Calculated properties

Q: What does r²SCAN+rVV10 give for the band of the O-H stretch of hydrogen-bonded OH bonded to Ru and Si (one mode per cell) at the reacting site before the step O-H* + O-Ru(EtCp)* → (O)2Ru* + EtCpH (earlier: Ru(EtCp)(dmpd) binds at O-H and loses dmpd as Hdmpd; dmpd = 2,4-dimethylpentadienyl) on amorphous SiO2 slab bearing 4.1 OH per square nanometer of surface (1.5 nm² surface cell) (remark: one small patch, and a learned potential made the glass)?
A: The mean length of the bonds involved in the stretch is 0.979 Å, the Cartesian force constant of the bonded pair projected onto the bond axis is 40.8 eV/Å² and the H-bond contact distance between H and O is 1.76 Å.